First-principles data

According to SevenNet-0 (machine-learned potential), RuRh4Ti5 intermetallic [P4/mmm] (remark: doubtful: it relaxed to a cell whose proportions differ from the given one's by over 8%) has an elastic constant C44 of 36.88 GPa, a Poisson's ratio (Voigt–Reuss–Hill average) of 0.448, a polycrystalline longitudinal sound velocity of 5.008 km/s, a polycrystalline transverse sound velocity of 1.543 km/s and a θ_D from elastic constants of 212.2 K.
At the PET-OMat-S (machine-learned potential) level, InGa3AsSb3 [R3m] shows an elastic constant C44 of 22.04 GPa, a Poisson's ratio (Voigt–Reuss–Hill average) of 0.265, a hardness (Vickers, empirical estimate) of 3.624 GPa, a polycrystalline longitudinal sound velocity of 3.775 km/s, a polycrystalline transverse sound velocity of 2.134 km/s and a θ_D from elastic constants of 227.2 K.